DFT results

formula, space group, system, method, remark, result
wurtzite AlN, P63mc, "P on N's site, charge +1, spin 1/2, about C3v symmetry, nucleus: Al with 4 N at 1.90 to 1.91 Å, 3.1 Å from the atom with the most spin", HSE06, the isotropic part lacks core polarization, smallest-magnitude principal component of A(²⁷Al) 6.03 MHz; principal ²⁷Al hyperfine coupling of second-largest magnitude 6.03 MHz; largest-magnitude principal component of A(²⁷Al) 6.66 MHz
"Si(110), with one H on each top Si atom", -, "reaction Si-H* + SiHCl3 → Si-SiCl3* + H2, 1.25 nm² cell, gas at 10 Pa", transition-state theory on rev-vdW-DF2//r²SCAN+rVV10, this method missed its lab check on sticking probabilities; with estimated vibrations, "log10 k_fwd (k_fwd in s⁻¹, adsorbed reactant) at 250 °C -11.6"
cleavage of the Si–Ge bond by aqueous F⁻ in the SiH(GeH3)2-GeH3 cluster model of SiGe, -, "3 further explicit waters, etchant at 1 mol/L, associative path", PBE0-D3(BJ)/SMD//B3LYP-D4, "this method missed its lab check; no saddle was found, so a constrained structure stands in for it", "G_rel(TS2) at 25 °C (Si–Ge bond rupture, isolated reactants = 0) 90.9 kJ/mol"
single Pb atom on freestanding monolayer h-BN with one B vacancy, -, "where it lands, in a periodic sheet of 71 atoms", r²SCAN+rVV10, -, E_HOMO vs. vacuum level on the side with the atom -5.34 eV; ε_LUMO relative to E_vac on the atom's side -4.95 eV
low-cristobalite SiO2(101) with 4.9 single silanol groups per square nanometre, -, "reaction O-SiCl3* + H → O-SiCl2* + HCl (ligand's removal by a hydrogen atom; following O-H* + SiCl4 → O-SiCl3* + HCl; the grafted Si is bonded to one O of the surface), 1.63 nm² cell", r²SCAN+rVV10, not checked against measurements, "E_ads before reaction (negative = bound) -0.09 eV; energy change on going from the separated reactants to the separated products 0.26 eV; energy of reaction from isolated reactants to adsorbed products, before any product desorbs -0.08 eV; desorption energy of the gaseous product 0.34 eV"
the aqueous cleavage of the P-O bond of PH(O)(OCH2CH3)-OCH2CH3 by acid hydrolysis with H3O⁺, -, "3 further explicit waters, etchant at 1 mol/L, associative path", ωB97M-V/SMD//B3LYP-D4, "this method missed its lab check; a lower path may exist; probably too high, as the hydronium must stay beside the bond", "ΔG‡(25 °C, largest rise from reactants or any earlier minimum) 116.8 kJ/mol; log10(k_Eyring/s⁻¹) per bond at 25 °C with 1 mol/L etchant -7.7; log_10 of the per-bond second-order Eyring rate constant (M⁻¹ s⁻¹) at 25 °C in the dilute limit -7.7"
a-In-Ga-O (cation ratio In:Ga = 3:1), -, "O atom (bonded to 4 In; 3.85 Å from the defect) at interstitial H (charge -1; as H on metal; nearest metals In at 1.8 Å, In at 2.0 Å, Ga at 2.8 Å, In at 3.0 Å and Ga at 3.1 Å)", LAK on r²SCAN geometries, such values missed their lab check; a learned potential made the glass; usually not the lowest form at this charge, ¹⁷O quadrupolar coupling constant C_Q 2.28 MHz
NbAl3 (niobium trialuminide), "I4/mmm, No. 139", "(110)-oriented surface, outer planes as cut: AlNb/Al2/AlNb/Al2 at depths of 0.0/1.4/2.7/4.1 Å, axes: 3.8 × 3.8 × 8.6 Å", rev-vdW-DF2, not checked against measurements, electron work function 4.4 eV
polar orthorhombic (Pca21) ZrO2 with Mg on 3.12% of the cation sites and compensating vacancies on 1.56% of the O sites, -, "(001) film at -2% biaxial strain, one quasi-random Zr31MgO63 cell, single domain, axis 1 the long one and 3 along the polarization as counted from fluorite", r²SCAN+rVV10, not checked against measurements, elastic stiffness constant C11 424 GPa; elastic stiffness constant C22 382 GPa; elastic stiffness constant C33 405 GPa; elastic stiffness constant C23 147 GPa; elastic stiffness constant C13 134 GPa; elastic stiffness constant C12 193 GPa
amorphous HfO2 with 6.7 OH/nm², -, "reaction O-H* + SiPh(OMe)3 → O-SiPh(OMe)2* + MeOH (SiPh(OMe)3 = trimethoxy(phenyl)silane), 1.19 nm² cell", r²SCAN+rVV10, one patch of a glass that a learned potential made, length of the new Si-O bond in the product 1.62 Å
amorphous In-Ga-Zn oxide (In:Ga:Zn = 10:1:1), -, "O atom (bonded to 3 In and 1 Ga; 2.72 Å from the defect) at interstitial H (charge -1; as a hydroxyl; nearest metals In at 2.6 Å, Ga at 2.6 Å, Ga at 2.8 Å, In at 2.8 Å and In at 3.1 Å)", HSE06 on r²SCAN geometries, "such values missed their lab check; a learned potential made the glass; it may ionize in a larger cell; metals trap two of the electrons, and in HSE06 such forms are almost never as stable as charge +1; includes a lasting rearrangement of the glass", ¹⁷O quadrupolar coupling constant C_Q -2.59 MHz
clean Ru(0001) single-crystal surface, -, "ordered monolayer of the thiol C7H8S (R-SH → RS* + ½ H2, R = benzyl), 3.97 molecules per nm², 2 per cell", BEEF-vdW on rev-vdW-DF2 geometries, not checked against measurements, "average reaction energy per adsorbate (uncoated surface and gas as reference, negative = favourable) -1.96 eV; WF of the uncoated surface 5.24 eV"
dissociation of adsorbed SiF3 into adsorbed SiF2 and F on the Co/Si-terminated CoSi(100) surface, -, -, rev-vdW-DF2, this method missed its lab check, transition-state energy relative to the adsorbed reactant 0.66 eV
amorphous InGaZnO4, -, "Zn atom (bonded to 4 O; 2.56 Å from the defect) at interstitial H (charge +1; as a hydroxyl; nearest metals Zn at 2.3 Å, Zn at 2.6 Å, Zn at 2.6 Å, Zn at 2.7 Å and Ga at 2.8 Å)", HSE06 on r²SCAN geometries, such values missed their lab check; a learned potential made the glass, QCC C_Q for Zn-67 27.1 MHz
dissociation of adsorbed SiHI into SiI* and H* on Si-terminated Mo5Si3(110), -, -, harmonic transition-state theory on rev-vdW-DF2, this method missed its lab check on barriers, "log10 k_fwd (s⁻¹) at 200 °C 7.1; log10 k_fwd (s⁻¹) at 300 °C 8.1; log10 k_fwd (s⁻¹) at 400 °C 8.7; log10(k_rev/s⁻¹) at 300 °C, per site at unit coverages 5.9"
fragmentation of a free Fe(NO) molecule into Fe⁺ + NO⁻ by inelastic electron scattering, -, -, r²SCAN-D4//ωB97X-D3(BJ), not checked against measurements; a ground state's spin is unsure, thermochemical threshold at 0 K 9.37 eV
"TiN(111) surface with a full O monolayer at bulk-continuation N sites, one in three O present as O-H", -, "aniline adsorbed, 0.93 nm² cell", r²SCAN+rVV10, -, "d(N_ads–H_surf), shortest 1.72 Å; adsorbate net charge from Bader analysis 0.10 e"
N substituting for one Zr atom at a depth of 4.6 Å in Si-terminated ZrSi2(021), -, "axes c < a < b, N relaxes off the site", rev-vdW-DF2, -, Δz of N from the topmost clean-surface atoms (positive outward) -2.91 Å; off-site relaxation distance of nitrogen 1.79 Å; closest nitrogen–silicon contact distance 1.81 Å; QTAIM charge of N -2.17 e; maximum relaxation distance of any host atom 0.31 Å
c-indium(III) oxide, -, "Al–Si complex (Al_In–Si_In), charge +1, on the In site with 6 O at 2.18 Å and the In site with 6 O at 2.13 to 2.23 Å, atom: Si with 4 O at 1.66 to 1.69 Å, part of the defect", HSE06 ΔSCF on r²SCAN geometries, such values missed their lab check; the frozen core may make Si's shifts 10 to 20% too large, Si 2p BE shift referenced to the silicon-on-indium defect with charge +1 -0.59 eV
amorphous In-Ga-Zn oxide (In:Ga:Zn = 3:1:1), -, "Zn atom (bonded to 4 O at 1.95 to 2.07 Å), defect-free, quenched sample 3", r²SCAN, such values missed their lab check; a learned potential made the glass, QCC C_Q for Zn-67 16.9 MHz; EFG asymmetry parameter η 0.46
bcc Mo(100) after random deposition of 3.8 Cl atoms/nm² and subsequent annealing, -, "mean of 2 samples, 159 Å² surface cell", r²SCAN, not checked against measurements; the bare face reconstructs in this cell, share of surface-reflected electrons that conserve k∥ 0.64; electron band-switching probability on reflection 0.39
the reaction 2 [Al(CH3)2Cl]2(g) + NiCl2(g) → NiAl(s) + 3 Al(CH3)Cl2(g) + 5 CH3(g), -, -, r²SCAN+rVV10//rev-vdW-DF2, "this method missed its lab check, putting depositions too far uphill", ΔE_rxn (electronic) 6.65 eV; reaction Gibbs energy at 200 °C with all gaseous species at partial pressures of 1 bar 2.57 eV; reaction Gibbs energy at 300 °C with all gaseous species at partial pressures of 1 bar 1.85 eV; reaction Gibbs energy at 400 °C with all gaseous species at partial pressures of 1 bar 1.12 eV
amorphous Al2O3 with 7.2 OH/nm², -, "reaction O-H* + Mo(NMe2)4 → O-Mo(NMe2)3* + HNMe2 (Mo(NMe2)4 = tetrakis(dimethylamido)molybdenum) at a full inhibitor layer of bis(dimethylamino)dimethylsilane (bound by SiMe2(NMe2)2 + H* → SiC4H12N* + C2H7N; 1.8 per nm²), 1.11 nm² cell", r²SCAN+rVV10, not checked against measurements; one patch of a glass that a learned potential made; the slab has a lower form, ΔEr for non-interacting reactants going to non-interacting products 0.45 eV
RuO2⁻ formation by electron attachment to gas-phase RuO2I with loss of a neutral iodine atom, -, -, CCSD(T)//ωB97X-D3(BJ), not checked against measurements; some of this molecule's thresholds have a large triples correction, thermochemical threshold at 0 K 0.01 eV
rutile polymorph of TiO2, -, "(110) film strained 25% of the way to the lattice of WO2, space group Imma", r²SCAN+rVV10, not checked against measurements, strain energy relative to the unstrained cell 14.2 meV per formula unit; ½(σ11 + σ22) in the film plane (positive when tensile) -0.7 GPa; in-plane misfit strain from the basal lattice constant (tensile positive) 1.65 %; in-plane strain ε∥ applied via c (> 0 for tension) -1.51 %
MgO (magnesium oxide), "Fm-3m, No. 225", "V_O-mediated F_O diffusion, path: the lowest for long-range travel, charge +1", r²SCAN, a rival form or path lies close; a doubtful electronic state; not checked against measurements, "ΔP_min, lowest principal value of the transition-state elastic dipole tensor less the orientational average of the ground-state one (P > 0 for expansion) 6.9 eV; second-largest eigenvalue of the migration dipole tensor P_sad − ⟨Pgs⟩, ground state averaged over its orientations, positive sign for dilation 9.7 eV; largest eigenvalue of ΔPij = Pij(saddle) − ⟨Pij(ground state)⟩ averaged over orientations (positive for lattice expansion) 15.6 eV"
"thermal ALD of NiSi2 on Si-terminated NiSi2(111) from NiCl2, then Si2H6", -, "doses: 10 Pa for 2 s then 100 Pa for 10 s, with 5 s purges", a mean-field microkinetic model on RPBE//rev-vdW-DF2 (worse than guessing on published processes), "this model missed its lab check; growth from the precursor alone may be false; some by-products' volatility is assumed; saturation is unsure, as dense layers rebuild the surface; no growth of NiSi2; that may be false, as this functional puts deposition too far uphill; not yet steady", net number of Ni atoms deposited per unit area per cycle at 200 °C 0.00 atoms/nm²; net number of Si atoms deposited per unit area per cycle at 200 °C 0.00 atoms/nm²; net number of Ni atoms deposited per unit area per cycle at 300 °C -0.0056 atoms/nm²; net number of Si atoms deposited per unit area per cycle at 300 °C 0.00 atoms/nm²
"bare silicon (001) wafer surface, 2×1 reconstructed", -, "reaction SiH3CH3(g) → SiH2CH3* + H* (dissociative adsorption; SiH2CH3 goes to the C atom and H to the Si atom) at the two atoms of one dimer (bare Si and bare C), 2.36 nm² cell", RPBE//r²SCAN+rVV10, not checked against measurements, "E_ads before reaction (negative = bound) 0.05 eV; reaction energy with the separated reactants as the zero of energy, to the product -1.50 eV"
"CCN adsorbate on RuAl(100), Al-terminated", -, -, rev-vdW-DF2, -, nearest-neighbour C_ads–Al_surf distance 1.97 Å; nearest-neighbour N_ads–Al_surf distance 1.97 Å; d(C–C) in the adsorbate 1.35 Å; C–N bond length in the adsorbate 1.22 Å
the gas-phase dissociative ionization e⁻ + SrO → Sr + O⁺ + 2 e⁻, -, -, ωB97M-V//ωB97X-D3(BJ), not checked against measurements, thermochemical threshold at 0 K 17.79 eV
ZrCl4 on the bare (110) surface of rutile TiO2, -, "coverage 0.87 per nm², intact", RPBE-D3//r²SCAN+rVV10, "not checked against measurements; depends on the slab's thickness; at best metastable, as a reacted form is lower in r2SCAN+rVV10", E_ads (negative for stable adsorption) -1.58 eV
"In-Ga-Zn oxide (amorphous, 1:1:2 metal atomic ratio)", -, "Zn atom (bonded to 4 O; 3.59 Å from the defect) at an O vacancy (charge 0; the missing O was bonded to 1 In and 3 Zn; nearest metals In at 1.6 Å, Zn at 1.8 Å, Zn at 2.3 Å, Zn at 2.4 Å and Ga at 3.6 Å)", r²SCAN, not checked against measurements; a learned potential made the glass; with the core hole its sign may differ, initial-state contribution to the Zn 1s binding energy shift from the average over Zn atoms in the defect-free film 0.34 eV; initial-state Zn 1s core-level binding energy shift relative to the same atom in the defect-free structure 0.10 eV